First-principles data

ωB97M-V//r2SCAN+rVV10 with a CCSD(T) cluster correction gives the reaction OH* + CF3COOH → O2CCF3* + H2O (surface group's replacement) on amorphous SiO2 surface with an OH density of 4.1 nm⁻² (A = 1.45 nm² per surface cell) (remark: not checked against measurements; one patch of a glass that a learned potential made) an activation energy from the adsorbed state of 1.26 eV, a transition-state energy relative to the separated reactants of 0.27 eV and a backward barrier from the adsorbed products of 0.72 eV.